Simulation summary

GGA-PBEsol run on cadmium(II) oxide (I4/mcm), chlorine-for-oxygen substitution, 1 out of 16 finished: substitution energy = 1.0 eV
GGA-PBEsol run on Pt₃Au (P4/mmm) finished: density of states within about 0.2 eV of the Fermi level = 1.409 states/eV per atom, mean Fermi velocity = 3.364 10⁵ m/s
r2SCAN+D3(BJ) run on KTl (Cmce), neutral potassium-site vacancy (next to 6 K and 4 Tl), simulation box of 24 atoms finished: net spin moment of the cell = 1 μB, largest spin moment on one atom = 0.050 μB
PET-MAD-S 1.6+D3(BJ) (machine-learned potential) run on Si₃As₄ (P4̄3m), neutral silicon-site vacancy, supercell size: 28 atoms, chemical potential limit: As-rich finished: formation energy = 0.9 eV
r2SCAN meta-GGA run on La₂Pd₅P₂ (P4/mmm), selenium-for-phosphorus substitution, 1 out of 8 finished: density of states within about 0.4 eV of the Fermi level = 0.305 states/eV per atom
PET-MAD-S 1.6 (machine-learned potential) run on SrSn₄ (Cmcm) finished: formation energy = -0.3 eV/atom
GGA-PBEsol run on MgVN₂ (R3̄m) finished: longitudinal speed of sound in a polycrystal = 9.760 km/s, transverse speed of sound in a polycrystal = 5.961 km/s, elastic Debye temperature = 941.9 K
SevenNet-l3i5 (machine-learned potential) run on Sc3In2Al (P4/mmm), Ge substituting for In, 1 in 8 finished: substitution energy = -0.4 eV
r2SCAN meta-GGA run on Zn2Sn2PBiSb2 (C2) finished: density of states within about 0.4 eV of the Fermi level = 0.037 states/eV per atom
DFT-LDA run on V₈Ni (I4/mmm), (100) face, 17.4 Å thick film (remark: doubtful: the cells may be in different spin or electronic states, so their differences needn't come from the stated change) finished: work function = 3.5 eV
AM05 run on AgCu₃ (R3̄m), (112̄0) face, 5.3 Å thick film finished: work function = 4.1 eV
SOGGA run on HfZrCS (P6̄m2), fluorine-for-carbon substitution, 1 out of 8 finished: density of states within about 0.4 eV of the Fermi level = 0.304 states/eV per atom